First-principles data

WC predicts that 6H-SiC (remark: doubtful: the k-points may have missed a band edge, or a crossing of bands) has an electron effective mass of 0.49 electron masses. When it is measured, the electron mass is 0.61 m_e (6H). GGA-PBE gives HfCo$_2$NiSi$_4$ [Pm, #6] a mean distance from the Ni site to its 13 nearest neighbours of 2.791 Å. DFT-LDA predicts that YNbCoAu [Amm2, #38] (uniaxial [001] strain of -0.75%) has a density of states within about 0.2 eV of the Fermi level of 0.536 states/eV per atom and a mean Fermi velocity of 3.414 10⁵ m/s. SevenNet-l3i5 (machine-learned potential) gives AgLaTa2O7 [P4/mmm] a formation energy of -2.56 eV per atom. PBE0@PBE gives ordered Ge$_{0.5}$Si$_{0.5}$O$_2$ [Cmmm, #65] ((001) plane strained biaxially by -0.75%) a calculated smallest direct gap of 5.381 eV. GGA-PBE gives BaSrZrTiO6 [Pmm2] (-1.5% uniaxial strain along [001]) a lattice constant a of 5.773 Å, a lattice constant b of 5.780 Å, a lattice constant c of 4.146 Å, a density of 5.521 g/cm³, a mean distance to the nearest neighbour of 2.130 Å and a shortest distance from Ba to its first shell of neighbours of 2.862 Å. SCAN gives Sn2SO5 [C2/m] a formation energy of -1.49 eV per atom. PET-MAD-S 1.6 (machine-learned potential) predicts that Hf$_2$S [P6$_3$/mmc, #194] (under an applied pressure of 4 GPa) has a lowest optical phonon at the zone centre (negative if imaginary) of 72.37 cm⁻¹. GGA-PBE predicts that KLaZr$_2$O$_6$ [P4/mmm, #123] has an electron effective mass of 0.61 electron masses. revPBE gives CaCdSSe [Pmm2, #25] a calculated band gap of 1.83 eV. PBE0 predicts that Al3B5N8 [Pmm2] has a calculated smallest direct gap of 5.009 eV. PBE+U gives Na$_4$TlVO$_4$ [Pmmn, #59] a largest spin moment on one atom of 1.850 μB.